DFT (LDA) predicts that WSiC₂(11-20) (space group R3m) (6.2 Å thick) has an ionization potential of 4.9 eV.

MS-PBEl gives a neutral sulfur vacancy (V_S) (site 2 of 2) in Zn₅S₂SeTe₂ (space group R3m) (40-atom supercell, elemental reference states) (remark: doubtful: it includes the strain energy of another functional's geometry) a formation energy of 3.5 eV.

MACE-MPA-0 (machine-learned potential) gives IrPt₈ (space group I4/mmm) a volume of 16 Å³ per atom.

vdW-DF-C09 predicts that B2 cesium hydride(1 1 0) (15.8 Å thick) has a surface energy of 0.3 J/m².

DFT-PBEsol predicts that the (100) surface of AgCu9 (space group C2/m) (8.1 Å film) has a surface energy of 1.9 J/m².

DFT (r2SCAN) predicts that BeZnS₂ (space group Pmn2₁) has a shear modulus (Hill average) of 49.58 GPa, a Young's modulus (Hill average) of 125.3 GPa, a Poisson's ratio (Hill average) of 0.264, a longitudinal speed of sound in a polycrystal of 6.723 km/s, a transverse speed of sound in a polycrystal of 3.809 km/s and an elastic Debye temperature of 492.1 K.

HSE06+D3 gives Si₂OSe₃ (space group C2/m) a density of 3.293 g/cm³, a mean distance to the nearest neighbour of 2.069 Å, a lattice constant a of 11.79 Å, a lattice constant b of 5.467 Å, a lattice constant c of 10.52 Å and a β of the conventional cell of 113.2 °.

DFT (LDA) gives Nb₂Fe (space group I4/mcm) a density of states within about 0.4 eV of the Fermi level of 1.185 states/eV per atom.

DFT-PBEsol predicts that a neutral Li interstitial in Ca3CuRhO6 (space group C2/c) (44-atom cell) has a largest spin moment on one atom of 0.450 μB.

DFT (r2SCAN) predicts that a neutral O vacancy in K2Sc2As2O (space group I4/mmm) (35-atom cell) has a computed widest gap near the Fermi level of 0.254 eV and a computed gap between filled and empty levels of 0.000 eV.

DFT (r2SCAN) gives Ba8S7O (space group P-3m1) a volume of 31 Å³ per atom.

DFT (r2SCAN) gives Sc₃Pt₂Ga₃ (space group P-62m) a formation energy of -1.0 eV per atom.

DFT-PBEsol gives a neutral lanthanum vacancy (V_La) (next to 3 P and 3 Te) in La₈AsP₃Te₄ (space group R-3m) (32-atom supercell) a density of states within about 0.4 eV of the Fermi level of 0.357 states/eV per atom.

DFT (r2SCAN) gives Fe₄As₄TeSe₃ (space group P1) a mean distance from Se to its 4 nearest neighbours of 2.486 Å.

HSEsol predicts that HfTi₂N₄ (space group Cmcm) has a density of states within about 0.4 eV of the Fermi level of 0.032 states/eV per atom.

DFT (r2SCAN) gives FePt₂Zn (space group P4/mmm) a bulk modulus of 205 GPa.